## amorphous-phase InGaZnO4, In atom (neighbours O at 2.05, 2.10, 2.13, 2.18 and 2.28 Å; nearest metal Zn at 3.01 Å; 4.69 Å from the defect) at an O vacancy (charge +1; the missing O was bonded to 3 In and 1 Zn; nearest metals Zn at 1.8 Å, In at 2.2 Å, In at 2.4 Å, In at 2.5 Å and Zn at 3.0 Å)
r2SCAN results
remark: a learned potential made the glass; this form is never the stable one in HSE06
integrated s spin density within the atom's PAW sphere: 0.002 electrons
atomic p spin population (PAW sphere): 0.001 electrons
local d spin magnetization in the PAW sphere: 0.001 electrons